Computed values

| formula | space group | functional | remark | result |
|---|---|---|---|---|
| Li5I2Br3 | Cmc21 | r2SCAN+D4 | - | minimum optical vibrational frequency 20 cm-1; wavenumber of the highest vibrational mode at the Brillouin zone center with TO–LO splitting 369 cm-1; total hyperbolic bandwidth 59 cm-1; lowest polar phonon frequency 252 cm-1 |
| DyOsB$_{2}$ | Pnma | DFT (r2SCAN) | 4f moments left out | net magnetic moment μ 0.0 μ_B/atom |